{"compound": "(10-10) hexagonal Pd2AuZn6 surface", "space_group": "P-62m", "system": "film thickness 6.4 Å", "method": "DFT (PBEsol)", "near-Fermi-level density of states (DOS, window half-width ≈ 0.2 eV) [states/eV per atom]": 0.404}
{"compound": "(110) tetragonal HfTi3C2N2 surface", "space_group": "P4mm", "system": "film thickness 8.7 Å", "method": "vdW-DF-C09", "near-Fermi-level density of states (DOS, window half-width ≈ 0.2 eV) [states/eV per atom]": 0.224}
{"compound": "Ca2Mg3Zn", "space_group": "P63/mmc", "system": "(10-10) surface, 10.6 Å film", "method": "OFR2", "near-Fermi-level density of states (DOS, window half-width ≈ 0.2 eV) [states/eV per atom]": 0.806}
{"compound": "(100) tetragonal TiTaCu surface", "space_group": "P4/nmm", "system": "film thickness 6.4 Å", "method": "r2SCAN+D3(BJ)", "near-Fermi-level density of states (DOS, window half-width ≈ 0.2 eV) [states/eV per atom]": 0.923}
{"compound": "CaMg2Cu4", "system": "(100) film, about 8 Å thick (on the ordered crystal's own axes), with Ag for the outermost Cu", "method": "DFT (PBEsol)", "remark": "doubtful", "near-Fermi-level density of states (DOS, window half-width ≈ 0.2 eV) [states/eV per atom]": 0.307}
{"compound": "orthorhombic AuCu4", "space_group": "Immm", "method": "DFT (LDA)", "near-Fermi-level density of states (DOS, window half-width ≈ 0.2 eV) [states/eV per atom]": 0.292}
{"compound": "Ti2NbC", "system": "(100)-oriented film, about 10 Å thick, orientation given in the ordered crystal's axes, with chromium in place of the outermost titanium", "method": "DFT (PBEsol)", "near-Fermi-level density of states (DOS, window half-width ≈ 0.2 eV) [states/eV per atom]": 1.029, "spin polarization near EF [%]": 3.61, "maximum site-projected spin moment [μB]": 0.839}
{"compound": "Zr4SnPN2", "space_group": "P-6m2", "system": "(11-20) surface, 6.7 Å film", "method": "hybrid DFT (HSE06)", "near-Fermi-level density of states (DOS, window half-width ≈ 0.2 eV) [states/eV per atom]": 0.437}
{"compound": "(001) TiNiSi-type TiPtGe surface", "system": "film thickness 3.7 Å", "method": "DFT (PBEsol)", "near-Fermi-level density of states (DOS, window half-width ≈ 0.2 eV) [states/eV per atom]": 1.182}
{"compound": "NiTeS", "space_group": "P3m1", "system": "sheet, 1 layer", "method": "MGGAC", "near-Fermi-level density of states (DOS, window half-width ≈ 0.2 eV) [states/eV per atom]": 0.397}
{"compound": "(110) monoclinic Sn3Se4 surface", "space_group": "C2/m", "system": "film thickness 11.5 Å", "method": "DFT (LDA)", "near-Fermi-level density of states (DOS, window half-width ≈ 0.2 eV) [states/eV per atom]": 0.177}
{"compound": "monoclinic PdNb2S2Se4", "space_group": "C2/m", "system": "two-dimensional (2D) nanosheet, 2-layer-thick film", "method": "hybrid DFT (HSE06)", "near-Fermi-level density of states (DOS, window half-width ≈ 0.2 eV) [states/eV per atom]": 0.131}
{"compound": "In3PAs2", "space_group": "P-3m1", "system": "(10-10) surface, 10.2 Å film", "method": "HISS", "remark": "doubtful", "near-Fermi-level density of states (DOS, window half-width ≈ 0.2 eV) [states/eV per atom]": 0.391}
{"compound": "RuRhTe4", "space_group": "P21/c", "system": "(001) surface, 12.8 Å film", "method": "DFT (PBEsol)", "near-Fermi-level density of states (DOS, window half-width ≈ 0.2 eV) [states/eV per atom]": 0.465}
{"compound": "(101) tetragonal CoSn4 surface", "space_group": "P4/nbm", "system": "film thickness 8.3 Å", "method": "SOGGA", "near-Fermi-level density of states (DOS, window half-width ≈ 0.2 eV) [states/eV per atom]": 0.605}
{"compound": "tetragonal PdPtGe", "space_group": "I-4m2", "method": "rMS-RPBEl", "near-Fermi-level density of states (DOS, window half-width ≈ 0.2 eV) [states/eV per atom]": 0.274, "mean magnitude of the group velocity on the Fermi surface [10⁵ m/s]": 9.824}
{"compound": "CsK2Au2", "system": "(100)-oriented film, slab thickness of about 10 Å, surface indexed in the ordered cell", "method": "DFT (PBEsol)", "near-Fermi-level density of states (DOS, window half-width ≈ 0.2 eV) [states/eV per atom]": 0.494}
{"compound": "(11-20) hexagonal Co3Zn surface", "space_group": "P-6m2", "system": "film thickness 7.5 Å", "method": "DFT (r2SCAN)", "near-Fermi-level density of states (DOS, window half-width ≈ 0.2 eV) [states/eV per atom]": 0.681, "maximum site-projected spin moment [μB]": 2.093}
{"compound": "orthorhombic La2Ni2Ga", "space_group": "Cmmm", "method": "DFT (r2SCAN)", "near-Fermi-level density of states (DOS, window half-width ≈ 0.2 eV) [states/eV per atom]": 0.666}
{"compound": "(10-10) hexagonal Mg3IrGa3Ge2 surface", "space_group": "P-62m", "system": "film thickness 11.8 Å", "method": "DFT (PBEsol)", "remark": "doubtful", "near-Fermi-level density of states (DOS, window half-width ≈ 0.2 eV) [states/eV per atom]": 0.356}
{"compound": "Mg4Pd5Cu", "space_group": "P4/mmm", "system": "(110) surface, 8.9 Å film", "method": "DFT (PBEsol)", "remark": "doubtful", "near-Fermi-level density of states (DOS, window half-width ≈ 0.2 eV) [states/eV per atom]": 0.394}
{"compound": "(010) monoclinic La3Ni4Ga2 surface", "space_group": "C2/m", "system": "film thickness 4.2 Å", "method": "DFT (r2SCAN)", "near-Fermi-level density of states (DOS, window half-width ≈ 0.2 eV) [states/eV per atom]": 0.726}
{"compound": "(010) monoclinic TiNiAl6 surface", "space_group": "C2/m", "system": "film thickness 5.9 Å", "method": "DFT (PBEsol)", "near-Fermi-level density of states (DOS, window half-width ≈ 0.2 eV) [states/eV per atom]": 0.652}
{"compound": "HfSnSe2Te2", "space_group": "C2/m", "system": "(100) surface, 12.4 Å film", "method": "WC", "near-Fermi-level density of states (DOS, window half-width ≈ 0.2 eV) [states/eV per atom]": 0.453}